Nb10Pb7 [P-31m] was studied in HSE06, where its lowest Γ-point phonon frequency excluding acoustic modes (imaginary reported as negative) equals 45.16 1/cm.